At the PBEsol ΔSCF on r²SCAN+rVV10 geometries level, a C atom (bonded to 3 F, and to Si of the surface) of intact adsorbed CF3 on bare C54-TiSi2(001) (coverage 0.64 per nm²) (remark: not checked against measurements; the thin slab distorts; the surface is metastable, as it has a lower form) shows a core-level C 1s binding-energy shift (relative to C bonded to 4 H in gaseous CH4, after adding the adsorbate-free surface's work function) of 3.54 eV.

At the HSE06 on r²SCAN geometries level, an O atom (bonded to 4 Zn; 2.96 Å from the defect) at interstitial H (charge -1; as H on metal; nearest metals Zn at 1.7 Å, Zn at 1.7 Å, Zn at 1.7 Å, Zn at 3.3 Å and Zn at 3.4 Å) in amorphous ternary oxide containing indium and zinc in a mole ratio of 1 to 5 (remark: such values missed their lab check; a learned potential made the glass; usually not the lowest form at this charge; the sign means little, as η is near 1) shows a quadrupole coupling C_Q of ¹⁷O of -1.90 MHz.

At the r²SCAN on HSE06 geometries level, Rh on Mg's site in MgO in Fm-3m (charge +2, spin 1/2, about D4h symmetry, nucleus: O with 1 Rh at 1.99 Å and 5 Mg at 2.15 to 2.29 Å, 1.99 Å from the atom with the most spin, mean of 4 alike) (remark: in a test radical the isotropic part was over 25% off the all-electron value) shows an isotropic ¹⁷O hyperfine coupling a of -9.42 MHz and an axial ¹⁷O hyperfine coupling b (A∥ = a + 2b) of -12.9 MHz.

According to r²SCAN with HSE06 band edges, Sb at the Si position (Sb_Si) in zircon-type ZrSiO₄ (remark: a charge may not be stable; this method missed its lab check on levels) has a zero phonon line (hole capture at charge 0) of 3.69 eV, a relaxation energy (hole capture at charge 0) of 1.54 eV, a mean phonon energy (hole capture at charge 0) of 54 meV, a lower bound on the Huang Rhys factor (hole capture at charge 0) of 28.4, a classical barrier to nonradiative capture (hole capture at charge 0) of 0.75 eV and an emission width at 300 K (hole capture at charge 0) of 0.77 eV.

According to rev-vdW-DF2 with HSE06 band edges, the Cr interstitial (Crᵢ) in ordered In₀.₂₅Al₀.₇₅As in P-43m (ordered alloy, chemical potentials referenced to the elemental phases) (remark: a lower state may be missing; not checked against measurements) has a formation energy with Fermi level in mid gap of 2.14 eV and a most stable charge with Fermi level in mid gap of 1 e.

At the DD-PBE0 on HSE06 geometries level, the Be-C pair (Be_Al–C_N) in aluminum nitride (charge -1, spin 1/2, about C3v symmetry, nucleus: C with 3 Al at 1.90 Å, part of the defect and with the most spin) shows an isotropic ¹³C hyperfine coupling a of 36.3 MHz, an axial ¹³C hyperfine coupling b (A∥ = a + 2b) of 55.8 MHz and a net spin on the atom (in its Voronoi cell) of 0.650 electrons.

At the DD-PBE0 level, Ge self-diffusion along the Σ9 (221)[1-10] symmetric tilt grain boundary in diamond-cubic Ge (charge 0) (remark: not checked against measurements) shows an activation energy including any defect formation (along [1-10]) of 2.76 eV.

At the r²SCAN + one-dimensional multiphonon theory with HSE06 coupling level, the Ca-vacancy pair (Ca_Ga–Va_Ga) in beta-gallium(III) oxide (Ga sites: CN = 4 to O, d_avg = 1.84 Å, and CN = 6 to O, d_avg = 2.00 Å, M = 2 μB (q = 0), 1 μB (q = -1)) (remark: the same atoms are lower as another defect; the spin is unsure; from an extrapolated curve; such values missed their lab check badly, and real capture can be far faster) shows a direct multiphonon capture cross-section at 300 K (electron capture at charge 0) of 1.3e-20 cm².

According to HSE06, the Au-O pair (Au_Si–Oᵢ) in silicon (ground-state configuration in each charge state) has a transition level above valence band (0/-1) of 0.72 eV, a pressure coefficient of the transition level's height above the valence band (0/-1) of -3 meV/GPa and a pressure coefficient of the transition level's depth below the conduction band (0/-1) of -15 meV/GPa.

At the r2SCAN level, MgZnO2 (Pmc21) with Ga on 3.12% of the Zn sites (6.6×10²⁰ cm⁻³) (ordered alloy, periodic array of neutral dopants, at the undoped r2SCAN lattice, no spin-orbit coupling) (remark: not checked against measurements) shows a dopant scattering potential for electrons (rms matrix element times cell volume, between states 0.56 Å⁻¹ apart and 0.78 eV from the band edge) of 90 eV Å³.

According to ωB97M-V//ωB97X-D3(BJ), gaseous TeMe(OtBu) (name: (tert-butoxo)(methyl)tellurium) has a Te 5p share of the orbital emptied by vertical ionization of 88 %, a O 2p share of the orbital emptied by vertical ionization of 5 % and a root-mean-square radius of the orbital emptied by vertical ionization of 1.7 Å.

According to transition-state theory on r²SCAN+rVV10, the reaction Si-H + H2S → Si-SH + H2 of one molecule with one Si-H bond in amorphous hydrogenated silicon with 10 at.% hydrogen content (simulated as H₁₂Si₁₀₈) (selected Si–H bond, r = 1.49 Å, low TS energy, Si (attacked) bound to 1 H and 3 Si, H (leaving) bound to 1 Si) (remark: not checked against measurements; a learned potential made the glass; other bonds change too; some cells of the glass have a lower form; may be several orders of magnitude too high; no tunnelling or back reaction) has a log10 of the rate per bond in s⁻¹ (in equilibrium with the gas at 1 bar, 25 °C) of -15.7.